hexagonal BiPd₂Te (P-6m2) / r2SCAN with spin-orbit coupling / r2SCAN average energy separation of spin-split bands at the Fermi level: 119 meV
monoclinic Br₆GdRb₃ (C2/c) / DFT (r2SCAN) (remark: the magnetic order is undecided) / net magnetic moment μ: 0.7 μ_B/atom
zinc-blende InP (F-43m) / hybrid DFT (HSE06) / theoretical lowest direct bandgap: 1.42 eV / theoretical band gap in the presence of spin-orbit coupling: 1.39 eV [experiment: band gap 1.35 eV (300 K), band gap 1.42 eV (zincblende, 0 K)]
AsCNb₂ MAX phase, (10-12) face / DFT (r2SCAN) / surface energy per unit area: 2.0 J m⁻²
orthorhombic Nb₅RhTa₆ (Immm), (100) face / DFT (r2SCAN) / vacuum work function: 4.6 eV
Cu3GaTe4 (Pmn21), (010) surface / r2SCAN+rVV10 / surface energy per unit area: 0.5 J m⁻²
M-NbO₄Y / hybrid DFT (HSE06) / BTE-calculated κ_latt in the direction of easiest heat flow at 300 K (DFT-HSE06): 5.35 W m⁻¹ K⁻¹
rock-salt CdTe (Fm-3m) / r2SCAN+rVV10 / majority-minus-minority spin polarisation of the current: 0.00 % / RMS Fermi velocity vF,rms: 4.79 10⁵ m/s / minimum plasma energy ħω_p over all directions: 3.27 eV / bulk resistivity times mean free path, ρ0λ: 26.9 10⁻¹⁶ Ω m² / (ρλ)_min (best transport axis): 26.9 10⁻¹⁶ Ω m² / ρλ along the worst axis: 26.9 10⁻¹⁶ Ω m²
triclinic Cd₂Na₁₃ (P-1) / r2SCAN+rVV10 / spectral bandwidth of optical hyperbolicity: 0.00 eV / chroma C*: 1 / CIELAB lightness: 96 / CIELAB a*: 0.00 / CIE b*: 1 / minimum plasma frequency over polarization directions: 4.04 eV
LaAsP4 (P21/m) / DFT (r2SCAN) / theoretical bandgap energy: 0.3 eV
orthorhombic B₂O₁₂Pb₆W (Cmcm) / hybrid DFT (HSE06) / theoretical bandgap energy: 3.2 eV
strontianite (CO₃Sr) (Pnma) / HSE06+D3 / net magnetic moment μ: 0.0 μ_B/atom
rhombohedral GaHgSbTe (R3m) / r2SCAN+rVV10 (remark: without scattering by electrons) / r2SCAN phonon thermal conductivity in the a direction at 300 K from Boltzmann transport theory: 2.15 W m⁻¹ K⁻¹ / b-axis κl at T = 300 K obtained by solving the BTE with the r²SCAN functional: 2.15 W m⁻¹ K⁻¹ / c-axis phonon thermal conductivity κph at T = 300 K (Boltzmann transport equation, r²SCAN meta-GGA): 1.23 W m⁻¹ K⁻¹ / average lattice thermal conductivity κL at 300 K without isotope scattering (Boltzmann transport equation, r2SCAN): 1.86 W m⁻¹ K⁻¹ / largest principal value of the r2SCAN BTE lattice thermal conductivity tensor at 300 K: 2.15 W m⁻¹ K⁻¹
orthorhombic AlGaO₃ (Pna2₁) / a switching path (energies and Berry phases in r2SCAN+rVV10) / intrinsic coercive field: 401.1 MV/cm
Nd2Cu2Cd (Cmmm) / DFT (r2SCAN) / calculated density: 7.65 g/cm³ / E_hull (compound itself excluded from the hull): -2 meV atom⁻¹ / D(EF): 0.77 per eV per atom
tetragonal AgGaMgTe₃ (I-42d) / DFT (r2SCAN) / calculated density: 5.11 g/cm³ / E_hull (compound itself excluded from the hull): 15 meV atom⁻¹ / atomisation energy per atom: 2.94 eV atom⁻¹
cubic SrSnO3 (Pm-3m) / G0W0 with spin-orbit coupling / theoretical bandgap energy: 3.8 eV [experiment: SrSnO3 (perovskite, Pnma): optical gap 4.06 eV]
Hg2CdTe3 (Cc) / DFT (r2SCAN) / theoretical EP at the smallest direct gap: 11.74 eV
orthorhombic NaO₄ScSn (Pmc2₁) / r2SCAN+rVV10 / average volume per atom: 12 Å³ per atom
orthorhombic Al₄As₄CdSe (Imm2), (110) face / DFT (r2SCAN) / surface energy per unit area: 0.9 J m⁻²
laurionite-type HIOSr / DFT (r2SCAN) / G-modulus: 13 GPa / tensile modulus: 33 GPa
rhombohedral Cu₃IrMg₂ (R-3m), (20-25) face / DFT (r2SCAN) / vacuum work function: 3.9 eV
tetragonal Ag₂HgO₂ (P4₃2₁2), gap: HSE06, wavelength: 1550, thickness: 500 / an independent-particle absorption spectrum (r2SCAN, shifted to HSE06's gap) / theoretical offset of the absorption edge above Eg: 0.79 eV / n at 1550 nm: 2.59 / optical anisotropy Δn (1550 nm): 0.183
rhombohedral KO₁₂Sb₃Zn₄ (R3) / DD-r2SCANH with spin-orbit coupling / theoretical bandgap energy: 5.0 eV